First-principles data

When cubic CaAgAuSn (F-43m) is calculated with r2SCAN, the average atomic basin volume of calcium from Bader analysis is 12.8 Å³, the average atomic basin volume of silver from Bader analysis is 22.1 Å³, the average atomic basin volume of gold from Bader analysis is 26.6 Å³ and the average atomic basin volume of tin from Bader analysis is 24.1 Å³.

We ran r2SCAN on tetragonal SmTiGe (I4/mmm) and found that its average atomic basin volume of samarium from Bader analysis is 21.4 Å³, its average atomic basin volume of titanium from Bader analysis is 15.1 Å³ and its average atomic basin volume of germanium from Bader analysis is 29.7 Å³.

We ran r2SCAN on tetragonal Zr2Ni2Ge (P4/mbm) and found that its average atomic basin volume of zirconium from Bader analysis is 13.8 Å³, its average atomic basin volume of nickel from Bader analysis is 15.8 Å³ and its average atomic basin volume of germanium from Bader analysis is 20.7 Å³.

We ran r2SCAN on FrLiSO3·2H2O (Cm) and found that its average atomic basin volume of francium from Bader analysis is 41.2 Å³, its average atomic basin volume of lithium from Bader analysis is 3.1 Å³, its average atomic basin volume of hydrogen from Bader analysis is 1.8 Å³, its average atomic basin volume of sulfur from Bader analysis is 13.3 Å³ and its average atomic basin volume of oxygen from Bader analysis is 18.2 Å³.

We ran r2SCAN+rVV10 on monoclinic Tl2Sc2SnS6 (C2/m) and found that its average atomic basin volume of thallium from Bader analysis is 30.2 Å³, its average atomic basin volume of scandium from Bader analysis is 10.1 Å³, its average atomic basin volume of tin from Bader analysis is 14.4 Å³ and its average atomic basin volume of sulfur from Bader analysis is 28.7 Å³.

When orthorhombic YCoO3 (Pnma) is calculated with r2SCAN+U, the average atomic basin volume of yttrium from Bader analysis is 11.6 Å³, the average atomic basin volume of cobalt from Bader analysis is 7.2 Å³ and the average atomic basin volume of oxygen from Bader analysis is 10.8 Å³.

When triclinic C14H28CdN2O12S2 (P-1) is calculated with r2SCAN+rVV10, the average atomic basin volume of nitrogen from Bader analysis is 13.0 Å³, the average atomic basin volume of hydrogen from Bader analysis is 4.4 Å³, the average atomic basin volume of cadmium from Bader analysis is 14.7 Å³, the average atomic basin volume of carbon from Bader analysis is 11.1 Å³, the average atomic basin volume of oxygen from Bader analysis is 17.8 Å³ and the average atomic basin volume of sulfur from Bader analysis is 3.6 Å³.

We ran r2SCAN on triclinic Cr3Ni2Rh6 (P-1) and found that its average atomic basin volume of chromium from Bader analysis is 10.1 Å³, its average atomic basin volume of nickel from Bader analysis is 11.4 Å³ and its average atomic basin volume of rhodium from Bader analysis is 15.1 Å³.

We ran r2SCAN on SrAlTaO5 (C2/c) and found that its average atomic basin volume of strontium from Bader analysis is 16.8 Å³, its average atomic basin volume of aluminum from Bader analysis is 3.6 Å³, its average atomic basin volume of tantalum from Bader analysis is 8.8 Å³ and its average atomic basin volume of oxygen from Bader analysis is 15.4 Å³.

When orthorhombic CsTl2AgBr4 (Cmcm) is calculated with r2SCAN+rVV10, the average atomic basin volume of cesium from Bader analysis is 40.2 Å³, the average atomic basin volume of thallium from Bader analysis is 32.2 Å³, the average atomic basin volume of silver from Bader analysis is 23.8 Å³ and the average atomic basin volume of bromine from Bader analysis is 40.1 Å³.

We ran r2SCAN on tetragonal Ca2MgPt4Sb3 (P-4m2) and found that its average atomic basin volume of calcium from Bader analysis is 14.7 Å³, its average atomic basin volume of magnesium from Bader analysis is 6.3 Å³, its average atomic basin volume of platinum from Bader analysis is 28.1 Å³ and its average atomic basin volume of antimony from Bader analysis is 23.4 Å³.

We ran r2SCAN on orthorhombic FeIr5 (Amm2) and found that its average atomic basin volume of iron from Bader analysis is 9.4 Å³ and its average atomic basin volume of iridium from Bader analysis is 14.8 Å³.

We ran r2SCAN on trigonal Rb3Ag2HgF9 (P-3m1) and found that its average atomic basin volume of rubidium from Bader analysis is 25.7 Å³, its average atomic basin volume of silver from Bader analysis is 14.4 Å³, its average atomic basin volume of mercury from Bader analysis is 17.0 Å³ and its average atomic basin volume of fluorine from Bader analysis is 15.1 Å³.

We ran r2SCAN+rVV10 on monoclinic C10H14Cl6Ga2S2 (C2/c) and found that its average atomic basin volume of gallium from Bader analysis is 11.1 Å³, its average atomic basin volume of carbon from Bader analysis is 10.9 Å³, its average atomic basin volume of hydrogen from Bader analysis is 6.4 Å³, its average atomic basin volume of sulfur from Bader analysis is 20.3 Å³ and its average atomic basin volume of chlorine from Bader analysis is 33.1 Å³.

When V7Ru5 (Cmmm) is calculated with r2SCAN, the average atomic basin volume of vanadium from Bader analysis is 10.0 Å³ and the average atomic basin volume of ruthenium from Bader analysis is 17.9 Å³.

We ran r2SCAN on WPd9Cu2 (P4/mmm) and found that its average atomic basin volume of tungsten from Bader analysis is 13.5 Å³, its average atomic basin volume of palladium from Bader analysis is 15.2 Å³ and its average atomic basin volume of copper from Bader analysis is 11.5 Å³.